1. GaN(10-10) with 6.1 × 10¹⁴ NH₂ cm⁻² replaced by F, starting from one NH₂ per top Ga and one H per top N, 0.99 nm² slab cell: r2SCAN+rVV10 valence band maximum of the slab's upper half relative to vacuum -8.06 eV, conduction band minimum of the slab's upper half relative to vacuum -5.12 eV
2. aqueous cleavage of the Si-O bond of SiF-O at a corner of the prism Si6O9, on the edge between its two triangles, whose other corners bear H (a cluster model of SiO2) by HF2⁻, plus 3 explicit H2O, etchant conc. 1 M, proceeding associatively: r2SCAN-D4/SMD//B3LYP-D4 (remark: this method missed its lab check) ΔG(isolated reactants → Si–O cleavage TS4) at 25 °C -1.2 kJ mol⁻¹, G(product complex) − G(separated reactants) at 25 °C -29.6 kJ mol⁻¹
3. the aqueous cleavage of the Si-N bond of Si(NH2)2(OH)-NHSiH3 (a cluster model of silicon nitride) by HF, no further explicit waters, etchant at 1 mol/L, associative path: PBE0-D3(BJ)/SMD//B3LYP-D4 (remark: this method missed its lab check; the change with temperature is unreliable; probably overstates the barrier, as another protonated group would leave first; ωB97M-V's Si-N barriers are far below those from measured etch rates) log10 of the Eyring rate constant per bond (s⁻¹) at 80 °C and 1 M etchant -2.9
4. transition state of silicon in-diffusion at the (111) surface of palladium, Si coverage 1.7 nm⁻², path between the lowest-energy surface site and the lowest-energy site at 2.15–4.3 Å depth: rev-vdW-DF2 (remark: the saddle leads to a state with a displaced host atom) lower of the two Si vibrational frequencies perpendicular to the path (host atoms fixed) 301 cm^-1, higher of the two Si vibrational frequencies perpendicular to the path (host atoms fixed) 455 cm^-1
5. 4H-SiC (space group P63mc), Ta on Si's site, 4H polytype, charge 0, spin 1/2, on the quasi-cubic site of Si, about C1 symmetry, nucleus: Si with 4 C at 1.87 to 1.91 Å, 2.99 Å from the atom with the most spin: r2SCAN on HSE06 geometries (remark: not fully relaxed; rough, as it's sensitive to the k-mesh; the isotropic part lacks core polarization) Si-29 contact hyperfine constant -33.2 MHz, anisotropic ²⁹Si hyperfine constant b (A∥ = a + 2b) -0.93 MHz
6. amorphous HfO₂ with 2 Cl substituted for each O at 7.5 per nm², from the bare surface, recoil ejection of HfCl3 from the surface, HfCl₃ recoiling as a unit along the outward normal, bound to the surface by 3 Hf–Cl bonds, its Hf initially 1.39 Å below the uppermost atom, 1.19 nm² supercell at 0 K: r2SCAN (remark: not checked against measurements; a learned potential made the glass) frozen-geometry removal energy E_rem of neutral HfCl₃ 6.43 eV
7. amorphous In-Ga-Zn oxide (In:Ga:Zn = 5:1:3), Zn atom (bonded to 4 O; 3.33 Å from the defect) at interstitial H (charge -1; as a hydroxyl; nearest metals Zn at 2.4 Å, Zn at 2.5 Å, In at 2.7 Å, In at 3.0 Å and Zn at 3.1 Å): HSE06 on r2SCAN geometries (remark: such values missed their lab check; a learned potential made the glass; it may ionize in a larger cell; metals trap two of the electrons, and in HSE06 such forms are almost never as stable as charge +1; the sign means little, as η is near 1) ⁶⁷Zn NQCC (C_Q) -23.3 MHz
8. molybdenum mononitride (space group Pnma), zinc substitutional on nitrogen (Zn_N): r2SCAN Zn Bader charge -0.44 e, atomic magnetic moment of zinc 0 μ_B, relaxation volume 10.0 Å^3, closest Zn-Mo contact 2.36 angstrom, closest Zn-N contact 2.84 angstrom
9. bare α-quartz SiO2(0001), closed by siloxane bridges, etch step (*O)3SiF + HCl(g) → (*O)2SiClF + *OH (HCl breaking the Si-O back bond; once the site has reacted with 1 HF), 1.44 nm² cell: transition-state theory on HSE06-D3(BJ)//r2SCAN+rVV10 with a ωB97M-V cluster correction (remark: r2SCAN+rVV10 missed its lab check on barriers) log10 of the forward rate per vacant site (s⁻¹) from the gas at a reactant partial pressure of 1 Torr and 25 °C -19.5, log10 of the forward rate per vacant site (s⁻¹) from the gas at a reactant partial pressure of 1 Torr and 250 °C -10.2, log10 of the forward rate per vacant site (s⁻¹) from the gas at a reactant partial pressure of 1 Torr and 600 °C -5.1, log10 k (k in s⁻¹, reaction from the adsorbed state, 25 °C) -14.0, log10 k (k in s⁻¹, reaction from the adsorbed state, 250 °C) -3.4
10. gas-phase conversion of Si(OCH₃)₄ to SiI(OCH₃)₃ via protonolysis by HI with release of CH₃OH: PBE0-D3(BJ)//ωB97X-D3(BJ) (remark: the same calculation in ωB97M-V missed its lab check on activation energies) singlet TS enthalpy relative to isolated reactants (T = 298 K) 66.8 kJ mol⁻¹
11. reaction Ni(iPr-amd)2(g) + AlI3(g) → NiAl(s) + HiPr-amd(g) + CH3CHCH2(g) + 2/3 CH3CCH(g) + CH3CN(g) + HCN(g) + 5/3 H2(g) + 3/2 I2(g), HiPr-amd: N,N'-diisopropylacetamidine, iPr-amd: N,N'-diisopropylacetamidinate: RPBE//rev-vdW-DF2 (remark: this method missed its lab check, putting depositions too far uphill) reaction energy (electronic) 4.27 eV, reaction free energy at 200 °C with each gas at 1 bar -0.80 eV, reaction free energy at 300 °C with each gas at 1 bar -1.71 eV, reaction free energy at 400 °C with each gas at 1 bar -2.61 eV
12. t-Hf₀.₅Zr₀.₅O₂:Sr (P42/nmc) with 6.25% Sr on the cation sublattice and 3.12% charge-compensating V_O on the O sublattice, epitaxial constraint: polar phase (111), biaxial strain 0%, orientation of lowest energy for this phase, 1 SQS, Hf₁₅Zr₁₅Sr₂O₆₂: PBEsol (remark: the same calculation in r2SCAN+rVV10 missed its lab check; the tetragonal cell is distorted, and is tetragonal only on average) relative energy (polar Pca2_1 film = 0) -17.9 meV per formula unit
13. Ta(CH₃O)₂(NH₂)* → Ta(CH₃O)₂* + NH₂* on the N-terminated ε-TaN(10-11) surface: harmonic transition-state theory on rev-vdW-DF2 (remark: this method missed its lab check on barriers) log10(k1/s⁻¹), forward step, T = 200 °C 7.8, log10(k1/s⁻¹), forward step, T = 300 °C 8.9, log10(k1/s⁻¹), forward step, T = 400 °C 9.7, log10(k_rev/s⁻¹) at 300 °C, per site at unit coverages 4.2
14. B3 (zinc blende) Al₀.₆₇Sc₀.₃₃N with 4.17% of the anion sites substituted by P, stress-free, Al₃₂Sc₁₆P₂N₄₆ SQS supercell, one configuration: r2SCAN (remark: not checked against measurements) a-axis lattice parameter 4.580 angstrom
15. CH₃CH₂CH₂CH on the Co/Si-terminated (110) surface of CoSi₂: optB88-vdW//rev-vdW-DF2 (remark: the same calculation in rev-vdW-DF2 missed its lab check) E_f (vs. CH₄(g), H₂(g)) 2.00 eV
16. Ni(111) with a single adatom, reaction Ni(hfac)* → Ni(hfac)(g) at the added Ni atom (originally bonded to 3 Ni), 1.30 nm² slab cell: r2SCAN+rVV10 (remark: not checked against measurements) etch product desorption energy 3.45 eV